DFT results

Within ωB97M(2) with measured sublimation enthalpies and rev-vdW-DF2's formation energy of the solid, the reaction 7 Al(CH3CH(CH2)CH3)3(g) + 2 Ni(CH2CHCH2)2(g) → Ni2Al3(s) + 4 Al(CH3CH(CH2)CH3)2(CH2CHCH2)(g) + 13 CH3C(CH2)CH3(g) + 13/2 H2(g) (remark: the same calculation in ωB97M-V missed its lab check) is found to have a reaction enthalpy at 298 K of 6.66 eV. Within r²SCAN, a pair made of a Fe-for-Ga substitution and a Be-for-Ga substitution (Fe_Ga–Be_Ga) in β-Ga2O3 (charge +1, at a 4-fold site of Ga and a 6-fold site of Ga, C1 symmetry, local vibrational mode: the highest of 2) (remark: its lab check passed, but had no case like this) is found to have a harmonic wavenumber of 913 cm-1. Within ωB97X-D3(BJ), the transition state of the gas-phase ligand exchange NiH(tmeda)Cl + SiH4 → NiH2(tmeda) + SiH3Cl (singlet path; tmeda: tetramethylethylenediamine) is found to have a Ni-Cl distance (breaking bond) of 2.65 Å, a Ni-Cl Mayer bond order (breaking bond) of 0.14, a Si-H distance (breaking bond) of 1.80 Å, a Si-H Mayer bond order (breaking bond) of 0.33, a Ni-H distance (forming bond) of 1.50 Å and a Ni-H Mayer bond order (forming bond) of 0.60. Within HSE06 on r2SCAN geometries, an In atom (bonded to 5 O; 3.73 Å from the defect) at interstitial H (charge -1; as a hydroxyl; nearest metals Ga at 2.5 Å, Ga at 2.6 Å, In at 2.6 Å, Ga at 2.8 Å and In at 2.8 Å) in amorphous In-Ga oxide (In:Ga = 1:2) (remark: such values missed their lab check, which had only other elements; a learned potential made the glass; metals trap two of the electrons, and in HSE06 such forms are almost never as stable as charge +1; includes a lasting rearrangement of the glass) is found to have a quadrupole coupling C_Q of ¹¹⁵In of 282 MHz. Within r²SCAN, an In atom (neighbours O at 2.06, 2.08, 2.08, 2.13 and 2.26 Å; nearest metal In at 3.10 Å; 2.07 Å from the defect) at an O vacancy (charge +2; the missing O was bonded to 2 In and 2 Ga; nearest metals In at 2.1 Å, Ga at 2.2 Å, In at 2.2 Å, Ga at 2.5 Å and Ga at 3.7 Å) in amorphous indium gallium oxide with an atomic In:Ga ratio of 2:1 (remark: such values missed their lab check, which had only other elements; a learned potential made the glass) is found to have a quadrupole coupling C_Q of ¹¹⁵In of -158 MHz and a field-gradient asymmetry η of 0.83. La on Hf's site in HfO2 in Pca21 (net spin 1 μB at charge 0 and 0 μB at charge -1) was studied in HISS (remark: the same atoms are lower as another defect; this method missed its lab check), where its transition level above valence band (0/-1) equals 1.19 eV and its transition level below conduction band (0/-1) equals 5.78 eV. An ordered monolayer of C6H6O (R-OH → RO* + H*, R = phenyl, H* on a surface anion) on anatase-type TiO2 with a clean exposed (101) plane was studied in BEEF-vdW on rev-vdW-DF2 geometries (remark: this kind of calculation missed its lab check), where its packing density with the lowest energy per molecule (out of 2.58, 3.45 and 5.17) equals 3.45 molecules/nm². Within r²SCAN, an O atom (bonded to 2 Ga and 1 Zn; 2.68 Å from the defect) at an O vacancy with one H 2.8 Å away (charge -1; as H on metal; the missing O was bonded to 1 In, 1 Ga and 2 Zn; the metals nearest to the vacant site are Ga at 1.5 Å, In at 1.8 Å, Zn at 2.7 Å, Zn at 2.9 Å and Zn at 3.0 Å) in amorphous oxide with a metal composition of In:Ga:Zn = 3:1:2 (remark: not checked against measurements; a learned potential made the glass; it may ionize in a larger cell; metals trap two of the electrons, and in HSE06 such forms are almost never as stable as charge +1; without the cell's charged background, about 0.2 eV higher per unit of positive charge; with the core hole its sign may differ) is found to have an initial-state O 1s binding-energy shift (relative to its element's mean in the defect-free film) of -0.01 eV and an initial-state O 1s binding-energy shift (relative to the same atom without the defect) of -0.05 eV.